DFT results

Task: estimate the HISS result for a C dangling bond (backed by three Si) with added SH near the interface of SiO2 on the polar faces of 4H-SiC (distance from interface 2 0.9 Å, within 4H-SiC, (000-1) C-face in contact with SiO2) (remark: one site in one model; the site was built around H, so may be tight; a lower structure may be missing; not checked against measurements).
Answer: free-radical SH binding energy (positive for binding), total charge +1 unchanged 2.35 eV, free-radical SH binding energy (positive for binding), total charge 0 unchanged 1.68 eV, binding energy (positive if bound) relative to a free SH radical (Fermi level at the VBM of 4H-SiC) 2.25 eV, binding energy (positive if bound) relative to a free SH radical (Fermi level at mid-gap of 4H-SiC) 1.68 eV and binding energy (positive if bound) relative to a free SH radical (Fermi level at the CBM of 4H-SiC) 0.28 eV